Calculated properties

[r2SCAN, intrinsic part, bands filled at 300 K] Pt2Cu2H (Fd-3m): spin Hall conductivity in r2SCAN = 722 ħ/e S/cm, spin Hall conductivity in r2SCAN with the spin along its own flow = 0 ħ/e S/cm